{"compound": "BiO(HCO3)", "space_group": "P2_1/c", "method": "HSE", "computed electronic band gap [eV]": 4.49}
{"compound": "BiISr2", "space_group": "I4_1/amd", "method": "r²SCAN+rVV10", "computed electronic band gap [eV]": 1.11}